ordered Rb1.5K0.5CuSb (Pm, no. 6) was studied in DFT-LDA, where its calculated band-gap energy equals 0.97 eV.
Within r2SCAN+SOC, SrAu2Ga2 (P4/nmm, no. 129) (under an applied pressure of 1 GPa) is found to have a volume per atom of 20.9 Å³ per atom.
Bi2SbS2 (C2/m, no. 12) ((001)-plane biaxial strain: +4.5%) was studied in CHGNet 0.3.0 (machine-learned potential) (remark: doubtful: it relaxed to a cell whose proportions differ from the given one's by over 8%), where its energy relative to the unstrained structure equals 1.528 meV per atom and its mean biaxial stress (tension positive) equals 0.168 GPa.
Within rev-vdW-DF2, PSeCl (P21/m, no. 11) is found to have a volume per atom of 22.8 Å³ per atom.